DFT results

When adsorbed SiCl4 on the Si0.5Ge0.5(100)-2×1 surface with singly Cl-terminated dimers (one Cl per dimer atom) (coverage 0.82 per nm², intact) is calculated with HSE06-D3//r²SCAN+rVV10 (remark: not checked against measurements; one random arrangement of the alloy), the adsorption energy (negative if bound) is -0.36 eV. When an isolated Co adatom on Cu(100) with 25% In in the top layer is calculated with r²SCAN+rVV10 (remark: the added element's arrangement is assumed), the shortest adatom–Cu bond length at the saddle point of the hop with the lowest activation energy is 2.25 Å, the Δz from the clean surface's topmost atom, at the saddle point of the hop with the lowest activation energy is 1.43 Å, the Bader partial charge at the lowest-barrier hop's transition state is 0.13 e and the absolute value of the Hirshfeld-projected spin moment on the adatom, easiest-hop TS is 2.10 μB. We ran r²SCAN ΔSCF on a Zn atom (neighbours O at 1.97, 1.98 and 2.17 Å; H at 1.53 Å; nearest metal Zn at 2.83 Å; 1.53 Å from the defect) at interstitial H (charge -1; as H on metal; nearest metals Zn at 1.5 Å, In at 2.0 Å, In at 3.3 Å, Zn at 3.6 Å and In at 3.7 Å) in a-InGaZnO (In:Ga:Zn = 1:1:2) (remark: not checked against measurements; a learned potential made the glass; usually not the lowest form at this charge; includes a lasting rearrangement of the glass; without the cell's charged background, about 0.2 eV higher per unit of positive charge) and found that its Zn 2p BE shift vs. mean Zn BE of the defect-free film is 0.39 eV. When Rh on Ti's site in anatase TiO2 in I41/amd is calculated with DD-RSH-CAM (remark: a further charge may be stable), the highest stable defect charge state is 3 e and the minimum stable charge state is -1 e. We ran HSE06 on r²SCAN+rVV10 geometries on Ga-doped monoclinic Hf0.5Zr0.5O2 (P21/c) with Ga on 6.25% of cation sites and charge-compensating vacancies on 1.56% of O sites (clamped to the polar phase's (001) plane at -1% biaxial strain, in its own lowest orientation, one quasi-random Hf15Zr15Ga2O63 cell) (remark: not checked against measurements) and found that its ΔE relative to the polar Pca2_1 film is -47.3 meV per formula unit. When the reaction RuCl(CO)4(g) + e⁻ → Ru(CO)4⁻(g) + Cl(g) is calculated with r²SCAN-D4//ωB97X-D3(BJ) (remark: not checked against measurements), the thermodynamic threshold (T = 0 K) is 0.76 eV. When Mo2Lu2C3 in C2/m, monoclinic (r2SCAN structure, axes b < c < a) is calculated with LAK + Boltzmann transport with a constant mean free path (remark: the same calculation in r2SCAN missed its lab check; the mean Hall coefficient's sign depends on the scattering that is assumed; so anisotropic that a polycrystal's value can lie far from the mean), the directional mean of the ordinary Hall coefficient for ωcτ ≪ 1 at 295 K (RH < 0 for electrons) is 1.47 ×10⁻¹⁰ m³/C. We ran ωB97M(2)//PBE0-D3(BJ) on the gas-phase reaction Al(C2H5)3 → Al(C2H5)2 + C2H5 (remark: not checked against measurements) and found that its enthalpy change for the reaction at 298 K is 325.6 kJ/mol.